Computed values

amorphous SiO₂ slab terminated by 4.1 F per nm², reaction MoOCl4 → MoOCl4* (with its Mo=O added across a bond of the surface's Si, which opens), 1.45 nm² cell; optB88-vdW//r2SCAN+rVV10 (remark: r2SCAN+rVV10 missed its lab check on barriers; a higher saddle may lie on the way; one patch of a glass that a learned potential made; the slab has a lower form); activation barrier (from the adsorbed state) 1.38 eV; transition-state energy (relative to the separated reactants) 0.52 eV
a-HfO₂ (6.7 OH/nm²), (cyclopentadienyl)tris(dimethylamido)zirconium adsorbed on a full inhibitor layer of butanethiol (bound by BuSH + OH* → C4H9S* + H2O; 3.3 per nm²), 1.19 nm² cell; HSE06-D3(BJ)//r2SCAN+rVV10 (remark: not checked against measurements; one patch of a glass that a learned potential made); molecular adsorption energy (negative if bound) -0.83 eV